{"formula": "AlF3(01−12) covered by Ta(110)", "xc": "r2SCAN+rVV10", "interface spacing [Å]": 1.62}
{"formula": "PbF2(110) covered by Rh(111)", "xc": "r2SCAN+rVV10", "remark": "this method failed a lab check: a work of adhesion's change between two substrates", "work of separation W_sep [J/m²]": 0.730, "work of adhesion (capped at twice the metal surface energy) [J/m²]": 0.728, "wetting angle θ [degrees]": 137}